Relaxed structures from a DFT study of interstitial Li at the perfect basal screw dislocation in GaN (P63mc)

They can include metastable forms and reference structures, such as a clean host or a free molecule. Learned potentials proposed many of the starting structures, and made any amorphous part.

The defect in the dipole's cell (Ga288LiN288, charge +1), relaxed in r2SCAN:
577
Lattice="16.6421 -15.5336 1.5917 16.5744 15.5336 -1.592 0 0 12.7345" pbc="T T T"
N 23.268 7.45 -0.691
Ga 10.372 8.071 -0.617
N 12.212 7.446 -0.471
Ga 21.432 8.1 -0.518
N 21.436 10.049 -0.495
Ga 12.221 10.661 -0.478
N 21.432 4.878 -0.413
Ga 12.222 5.496 -0.415
N 17.74 7.46 -0.408
Ga 15.899 8.092 -0.397
N 15.903 10.041 -0.398
Ga 17.741 10.683 -0.395
Ga 21.412 2.933 -0.252
N 15.907 4.864 -0.315
Ga 17.739 5.513 -0.325
N 17.737 12.632 -0.32
Ga 15.9 13.266 -0.292
N 12.205 2.262 -0.185
N 17.725 2.274 -0.143
Ga 15.889 2.916 -0.148
N 15.926 -0.321 0.134
Ga 17.745 0.33 0.114
N 21.49 -0.337 0.178
Ga 12.238 0.317 0.179
N 3.86 2.277 0.21
Ga 29.745 2.912 0.197
N 17.767 -2.905 0.322
Ga 15.922 -2.271 0.298
N 12.244 -2.918 0.388
N 10.429 -0.323 0.377
Ga 23.323 0.4 0.39
N 26.003 2.241 0.353
Ga 10.411 -2.267 0.531
Ga 21.446 -2.324 0.473
Ga 7.609 2.903 0.563
N 7.613 4.854 0.614
Ga 26.057 5.5 0.626
N 10.402 -5.497 0.651
Ga 23.314 -4.871 0.674
N 23.306 -2.908 0.653
Ga 6.7 -4.843 0.937
Ga 24.202 8.092 0.881
N 27.022 -5.511 0.957
N 6.69 -2.89 0.964
Ga 24.234 2.934 1.019
N 24.223 4.867 0.976
Ga 9.445 5.485 0.969
N 9.433 7.439 0.959
Ga 27.049 -2.275 1.093
N 20.502 7.463 1.087
Ga 13.139 8.082 1.129
N 13.143 10.031 1.119
Ga 20.505 10.685 1.113
N 28.87 -2.925 1.216
Ga 4.854 -2.267 1.176
N 27.045 -0.331 1.235
N 9.393 2.249 1.243
N 13.149 4.858 1.2
Ga 20.501 5.517 1.181
N 14.979 7.451 1.194
Ga 18.662 8.099 1.176
N 18.666 10.047 1.188
Ga 14.981 10.674 1.197
Ga 6.644 0.352 1.319
N 18.668 4.869 1.269
Ga 14.983 5.502 1.264
N 14.981 12.623 1.285
Ga 18.66 13.27 1.28
N 4.838 -0.316 1.393
Ga 28.858 0.316 1.422
N 20.475 2.261 1.369
Ga 13.134 2.911 1.397
Ga 18.648 2.921 1.426
N 32.537 -0.318 1.462
Ga 1.15 0.329 1.484
N 14.969 2.268 1.458
N 15.001 -13.264 1.727
N 18.696 -0.321 1.719
Ga 14.995 0.321 1.709
Ga 20.52 0.329 1.727
Ga 18.679 -12.612 1.754
N 13.174 -0.324 1.786
N 28.814 2.26 1.78
Ga 4.794 2.926 1.842
N 18.696 -10.661 1.913
Ga 15.014 -10.032 1.922
N 15.005 -2.911 1.904
Ga 18.677 -2.271 1.911
Ga 26.993 2.908 1.944
N 13.178 -10.676 1.987
Ga 20.533 -10.024 2.001
N 15.005 -8.082 1.992
Ga 18.69 -7.446 2.01
N 18.692 -5.493 2
Ga 15.004 -4.861 1.992
N 20.515 -2.918 2.033
Ga 13.166 -2.273 1.953
Ga 9.444 0.32 1.96
N 6.59 2.245 2.027
N 20.532 -8.072 2.097
Ga 13.165 -7.448 2.06
N 13.168 -5.5 2.074
Ga 20.531 -4.877 2.083
N 24.307 -0.317 2.055
N 9.464 -8.086 2.232
N 9.462 -2.904 2.164
N 26.995 4.85 2.177
Ga 6.664 5.486 2.197
Ga 24.24 -7.458 2.31
N 24.248 -5.5 2.283
Ga 9.47 -4.853 2.256
Ga 24.258 -2.266 2.261
N 7.633 -5.49 2.506
Ga 26.087 -4.866 2.532
Ga 7.639 -2.253 2.546
N 23.267 7.448 2.493
N 26.077 -2.912 2.627
N 10.39 4.85 2.6
Ga 23.269 5.499 2.579
Ga 10.369 8.078 2.564
N 23.198 2.234 2.735
N 12.209 7.448 2.713
Ga 21.431 8.098 2.664
N 21.436 10.048 2.688
Ga 12.215 10.665 2.704
N 3.923 -2.898 2.767
Ga 29.789 -2.275 2.835
N 7.688 -0.31 2.759
Ga 26.07 0.321 2.838
Ga 10.378 2.906 2.833
N 21.43 4.873 2.77
Ga 12.221 5.497 2.768
N 17.74 7.457 2.774
Ga 15.9 8.091 2.786
N 15.903 10.04 2.786
Ga 17.741 10.682 2.789
Ga 21.403 2.925 2.924
N 15.907 4.863 2.869
Ga 17.741 5.509 2.855
N 17.737 12.632 2.865
Ga 15.9 13.266 2.893
N 29.787 -0.325 2.999
Ga 3.902 0.341 3.034
N 12.205 2.262 2.998
N 17.727 2.271 3.038
Ga 15.892 2.915 3.033
N 2.078 -0.314 3.051
Ga 31.613 0.321 3.072
N 17.757 -13.259 3.324
Ga 15.926 -12.62 3.333
N 15.931 -0.32 3.315
Ga 17.756 0.327 3.287
N 21.45 -0.326 3.377
Ga 12.238 0.317 3.363
N 3.86 2.277 3.394
Ga 29.746 2.912 3.382
N 15.936 -10.67 3.5
Ga 17.771 -10.029 3.511
N 17.761 -2.907 3.506
Ga 15.921 -2.27 3.481
Ga 23.256 0.349 3.483
N 26.004 2.247 3.533
N 21.463 -10.656 3.594
Ga 12.254 -10.034 3.603
N 17.768 -8.078 3.594
Ga 15.927 -7.446 3.584
N 15.929 -5.495 3.586
Ga 17.764 -4.86 3.582
N 12.243 -2.918 3.571
Ga 21.463 -2.277 3.612
N 10.429 -0.323 3.56
N 12.237 -8.085 3.659
Ga 21.466 -7.451 3.705
N 21.471 -5.496 3.685
Ga 12.24 -4.865 3.671
Ga 10.41 -2.267 3.715
Ga 7.61 2.903 3.747
Ga 10.398 -7.446 3.81
N 10.402 -5.497 3.835
N 23.297 -2.9 3.83
N 7.614 4.854 3.799
Ga 26.053 5.495 3.809
N 23.303 -8.092 3.879
Ga 23.31 -4.859 3.851
N 27.016 -5.502 4.135
Ga 6.7 -4.843 4.12
N 6.69 -2.89 4.148
N 9.432 7.443 4.141
Ga 24.202 8.092 4.063
Ga 24.223 2.911 4.19
N 24.219 4.854 4.157
Ga 9.445 5.488 4.152
Ga 27.028 -2.272 4.263
N 20.502 7.461 4.27
Ga 13.137 8.084 4.312
N 13.14 10.033 4.301
Ga 20.505 10.684 4.296
N 28.857 -2.921 4.397
Ga 4.855 -2.267 4.359
N 27.043 -0.327 4.417
N 9.393 2.249 4.427
N 13.149 4.858 4.383
Ga 14.982 5.502 4.447
Ga 20.499 5.515 4.363
N 14.977 7.452 4.377
Ga 18.662 8.097 4.359
N 18.666 10.046 4.371
Ga 14.979 10.674 4.379
Ga 6.644 0.353 4.503
N 18.665 4.871 4.453
N 14.976 12.624 4.468
Ga 18.661 13.27 4.464
N 4.838 -0.316 4.577
N 32.538 -0.318 4.646
Ga 28.856 0.316 4.606
N 14.97 2.269 4.64
N 20.468 2.272 4.558
Ga 13.135 2.911 4.58
Ga 18.642 2.923 4.608
Ga 1.15 0.329 4.668
N 15.002 -13.264 4.911
Ga 18.679 -12.613 4.938
N 18.683 -0.321 4.907
Ga 14.997 0.321 4.889
Ga 20.498 0.34 4.912
N 13.175 -0.324 4.969
N 28.813 2.261 4.964
Ga 4.795 2.927 5.026
N 18.696 -10.662 5.097
Ga 15.014 -10.033 5.105
N 15.001 -2.912 5.086
Ga 13.164 -2.272 5.136
Ga 18.683 -2.271 5.086
Ga 9.444 0.32 5.143
Ga 26.991 2.91 5.126
N 13.178 -10.676 5.171
Ga 20.533 -10.025 5.184
N 15.005 -8.083 5.176
Ga 13.165 -7.448 5.244
Ga 18.691 -7.445 5.192
N 18.694 -5.492 5.182
Ga 15.002 -4.861 5.175
N 20.523 -2.908 5.19
N 24.302 -0.321 5.194
N 6.59 2.245 5.211
N 20.531 -8.075 5.28
N 13.167 -5.5 5.257
Ga 20.533 -4.864 5.254
N 9.462 -2.904 5.348
N 9.463 -8.089 5.415
Ga 9.471 -4.853 5.44
Ga 24.253 -2.265 5.431
N 26.994 4.851 5.361
Ga 6.665 5.488 5.38
Ga 24.238 -7.452 5.492
N 24.243 -5.493 5.465
N 7.633 -5.489 5.69
Ga 26.084 -4.861 5.713
Ga 7.64 -2.253 5.729
N 23.268 7.449 5.675
Ga 10.368 8.081 5.746
N 26.071 -2.908 5.81
N 10.389 4.851 5.783
Ga 23.269 5.5 5.757
Ga 21.431 8.099 5.846
N 7.688 -0.309 5.942
N 23.194 2.245 5.915
N 12.208 7.449 5.896
N 21.436 10.048 5.871
Ga 12.214 10.666 5.887
N 3.923 -2.899 5.95
Ga 29.782 -2.274 6.015
Ga 26.061 0.319 6.015
Ga 10.378 2.907 6.017
N 21.429 4.878 5.955
Ga 12.221 5.498 5.951
Ga 17.739 5.511 6.038
N 17.74 7.458 5.958
Ga 15.9 8.092 5.968
N 15.903 10.041 5.968
Ga 17.741 10.683 5.971
N 17.737 12.632 6.047
Ga 21.398 2.933 6.106
N 15.906 4.864 6.052
Ga 15.901 13.267 6.073
N 2.078 -0.314 6.235
N 29.786 -0.325 6.182
Ga 3.902 0.342 6.217
N 12.205 2.262 6.182
N 17.723 2.272 6.223
Ga 15.889 2.916 6.217
Ga 31.612 0.321 6.255
N 17.757 -13.258 6.508
Ga 15.926 -12.62 6.518
N 15.925 -0.32 6.5
Ga 12.238 0.317 6.545
Ga 17.747 0.329 6.469
N 21.442 -0.321 6.565
Ga 23.243 0.362 6.593
N 3.86 2.278 6.578
Ga 29.744 2.912 6.565
N 15.935 -10.67 6.684
Ga 17.771 -10.029 6.694
N 17.755 -2.909 6.681
Ga 15.916 -2.27 6.661
N 10.429 -0.323 6.744
N 26.001 2.248 6.715
N 21.464 -10.654 6.779
Ga 12.253 -10.033 6.786
N 12.237 -8.084 6.843
N 17.767 -8.078 6.776
Ga 15.926 -7.446 6.767
N 15.927 -5.496 6.768
Ga 17.761 -4.861 6.761
N 12.243 -2.918 6.755
Ga 21.461 -2.276 6.764
Ga 21.466 -7.452 6.883
N 21.471 -5.497 6.859
Ga 12.24 -4.865 6.855
Ga 10.411 -2.267 6.899
Ga 7.61 2.904 6.931
Ga 10.398 -7.447 6.993
N 10.402 -5.497 7.019
Ga 23.308 -4.852 7.032
N 23.292 -2.891 7.017
N 7.613 4.855 6.982
Ga 26.055 5.499 6.992
N 23.304 -8.088 7.063
Ga 24.201 8.091 7.247
N 27.012 -5.498 7.318
Ga 6.7 -4.843 7.304
N 6.691 -2.89 7.332
N 24.22 4.865 7.337
Ga 9.444 5.489 7.334
N 9.429 7.444 7.323
Ga 27.022 -2.271 7.443
Ga 24.229 2.929 7.357
Ga 4.855 -2.267 7.543
Ga 20.496 5.526 7.543
N 20.501 7.468 7.453
Ga 13.138 8.084 7.494
Ga 18.661 8.101 7.542
N 13.143 10.033 7.481
Ga 20.505 10.684 7.48
N 28.852 -2.92 7.581
N 27.041 -0.325 7.598
N 9.393 2.25 7.611
N 13.149 4.859 7.566
N 18.664 4.873 7.637
Ga 14.982 5.503 7.63
N 14.978 7.452 7.56
N 18.665 10.048 7.554
Ga 14.981 10.675 7.561
N 14.98 12.624 7.649
Ga 18.661 13.27 7.647
Ga 6.644 0.353 7.687
N 20.465 2.273 7.745
N 4.838 -0.316 7.76
N 32.537 -0.318 7.829
Ga 28.855 0.317 7.787
N 14.969 2.269 7.824
Ga 13.134 2.912 7.764
Ga 18.637 2.927 7.792
Ga 1.15 0.33 7.852
N 15 -13.264 8.095
Ga 18.68 -12.612 8.122
N 18.679 -0.321 8.095
Ga 14.993 0.322 8.073
Ga 20.487 0.342 8.092
N 28.809 2.261 8.148
N 13.173 -0.324 8.153
Ga 4.795 2.928 8.21
N 18.697 -10.659 8.281
Ga 15.013 -10.032 8.289
N 15.005 -2.911 8.272
N 20.494 -2.93 8.327
Ga 13.165 -2.273 8.321
Ga 18.659 -2.272 8.261
Ga 9.444 0.32 8.327
Ga 26.986 2.909 8.311
N 13.177 -10.675 8.355
Ga 20.534 -10.021 8.369
N 15.005 -8.082 8.36
Ga 13.165 -7.448 8.428
Ga 18.686 -7.449 8.375
N 13.168 -5.5 8.441
N 18.685 -5.497 8.364
Ga 15.003 -4.861 8.359
Ga 20.522 -4.891 8.422
N 24.314 -0.306 8.351
N 6.59 2.246 8.395
N 20.532 -8.068 8.465
N 9.462 -2.904 8.532
N 26.992 4.85 8.545
N 9.464 -8.087 8.599
Ga 9.47 -4.853 8.624
Ga 24.243 -2.248 8.62
Ga 6.663 5.49 8.563
Ga 24.236 -7.446 8.676
N 24.239 -5.481 8.652
N 7.633 -5.49 8.873
Ga 26.083 -4.859 8.896
Ga 7.64 -2.253 8.913
Ga 23.272 5.499 8.944
N 23.268 7.448 8.86
Ga 10.371 8.075 8.926
N 26.062 -2.902 8.998
N 10.389 4.852 8.966
Ga 21.431 8.099 9.032
N 3.923 -2.898 9.134
N 7.688 -0.309 9.126
N 23.19 2.309 9.086
N 21.424 4.896 9.137
Ga 12.222 5.497 9.135
N 12.211 7.447 9.079
N 17.74 7.461 9.141
N 21.436 10.048 9.055
Ga 12.221 10.663 9.068
Ga 29.789 -2.273 9.193
Ga 26.07 0.321 9.198
Ga 10.377 2.908 9.2
N 15.906 4.865 9.236
Ga 17.738 5.514 9.222
Ga 15.899 8.093 9.152
N 15.903 10.041 9.152
Ga 17.741 10.683 9.155
N 17.737 12.633 9.231
Ga 21.38 2.965 9.286
Ga 15.9 13.266 9.257
N 2.078 -0.314 9.418
N 29.784 -0.324 9.365
Ga 3.902 0.342 9.401
Ga 31.611 0.322 9.438
N 12.205 2.263 9.366
N 17.723 2.276 9.409
Ga 15.887 2.918 9.401
Ga 23.216 0.466 9.636
N 17.757 -13.257 9.692
Ga 15.926 -12.619 9.701
N 15.922 -0.321 9.684
Ga 12.238 0.318 9.73
Ga 17.739 0.333 9.654
Ga 29.744 2.912 9.748
Ga 15.92 -2.271 9.849
N 21.457 -0.343 9.775
N 3.861 2.278 9.761
N 15.935 -10.67 9.868
Ga 17.771 -10.028 9.879
Ga 17.765 -4.859 9.949
N 12.244 -2.918 9.939
N 17.767 -2.904 9.874
Ga 21.392 -2.371 9.888
N 10.429 -0.323 9.928
N 25.994 2.242 9.902
N 21.463 -10.653 9.962
Ga 12.252 -10.034 9.97
N 12.237 -8.085 10.027
N 17.767 -8.077 9.963
Ga 15.926 -7.445 9.952
N 15.93 -5.494 9.953
N 21.467 -5.476 10.046
Ga 12.241 -4.865 10.038
Ga 21.465 -7.442 10.07
Ga 10.411 -2.267 10.082
Ga 7.609 2.905 10.113
N 23.301 -8.084 10.244
Ga 10.398 -7.447 10.178
N 10.402 -5.497 10.203
Ga 23.309 -4.841 10.222
N 23.279 -2.853 10.225
N 7.613 4.857 10.165
Ga 26.053 5.495 10.178
Ga 24.202 8.092 10.431
N 27.021 -5.505 10.494
Ga 6.7 -4.843 10.487
N 6.69 -2.89 10.515
N 24.219 4.856 10.527
Ga 9.445 5.489 10.518
N 9.434 7.445 10.507
Ga 27.047 -2.274 10.616
Ga 24.226 2.914 10.582
N 20.501 7.468 10.64
Ga 4.855 -2.267 10.726
N 13.149 4.858 10.75
Ga 20.498 5.526 10.736
N 14.979 7.452 10.744
Ga 13.138 8.083 10.679
Ga 18.661 8.101 10.727
N 13.142 10.032 10.667
N 18.665 10.048 10.738
Ga 14.981 10.674 10.746
Ga 20.505 10.684 10.664
N 28.868 -2.922 10.759
N 27.037 -0.331 10.782
N 9.393 2.25 10.794
N 18.663 4.879 10.821
Ga 14.983 5.503 10.815
N 14.98 12.623 10.834
Ga 18.66 13.27 10.831
N 4.838 -0.316 10.943
Ga 6.644 0.353 10.87
N 20.467 2.293 10.924
Ga 13.134 2.911 10.948
N 32.537 -0.318 11.012
Ga 1.15 0.329 11.035
Ga 28.854 0.316 10.972
N 14.969 2.269 11.009
Ga 18.633 2.937 10.979
N 15 -13.264 11.278
Ga 18.68 -12.612 11.305
N 13.174 -0.324 11.337
N 18.672 -0.315 11.275
Ga 14.994 0.322 11.26
Ga 20.452 0.387 11.282
N 28.81 2.259 11.33
Li 22.498 -1.015 11.37
Ga 4.794 2.928 11.393
N 13.177 -10.676 11.538
N 18.697 -10.66 11.465
Ga 15.013 -10.032 11.473
N 15.005 -8.082 11.544
N 18.695 -5.488 11.55
Ga 15.004 -4.861 11.544
N 15.006 -2.911 11.456
Ga 13.166 -2.272 11.504
Ga 18.682 -2.268 11.46
Ga 9.444 0.32 11.51
Ga 26.988 2.905 11.497
Ga 20.533 -10.021 11.551
N 20.533 -8.068 11.647
Ga 13.165 -7.448 11.611
Ga 18.69 -7.443 11.56
N 13.168 -5.5 11.625
Ga 20.532 -4.867 11.629
N 20.535 -2.896 11.562
N 6.59 2.246 11.578
N 9.462 -2.904 11.715
N 24.297 -0.36 11.654
N 26.993 4.848 11.729
Ga 6.664 5.489 11.747
N 9.463 -8.089 11.783
N 24.25 -5.486 11.83
Ga 9.47 -4.852 11.807
Ga 24.239 -7.452 11.856
Ga 24.36 -2.328 11.852
N 7.633 -5.489 12.057
Ga 26.106 -4.892 12.083
Ga 7.639 -2.253 12.097
N 10.39 4.851 12.15
Ga 23.271 5.502 12.128
N 26.135 -2.942 12.183
N 3.923 -2.898 12.318
N 7.687 -0.309 12.309
N 23.209 2.243 12.302
Ga 29.789 -2.275 12.382
Ga 26.065 0.305 12.387
Ga 10.377 2.906 12.384
N 29.785 -0.326 12.548
N 2.078 -0.314 12.601
Ga 3.902 0.341 12.584
Ga 31.612 0.321 12.622
N 17.757 -13.258 12.875
Ga 15.926 -12.619 12.884
N 15.936 -10.67 13.051
N 21.463 -10.653 13.145
Ga 17.772 -10.028 13.062
N 17.768 -8.076 13.144
Ga 15.927 -7.445 13.135
N 15.93 -5.494 13.137
Ga 17.766 -4.859 13.134
Ga 12.252 -10.034 13.153
N 12.237 -8.085 13.21
N 21.469 -5.488 13.236
Ga 12.241 -4.865 13.222
Ga 21.464 -7.449 13.255
N 23.303 -8.087 13.427
Ga 10.398 -7.446 13.36
